[ωB97M-V//r2SCAN+rVV10] HCOOH/a-SiO2 (4.1 F nm⁻²), molecular adsorbate, areal density 0.69 nm⁻² (remark: not checked against measurements; one small patch, and a learned potential made the glass; the surface is metastable, as it has a lower form): adsorption energy (negative if bound) = -0.52 eV
[CCSD(T)//PBE0-D3(BJ)] the gas-phase reaction Zr(NMe2)4(PH3) → Zr(NMe2)4 + PH3 (remark: not checked against measurements): bond dissociation enthalpy at 298 K = 17.4 kJ/mol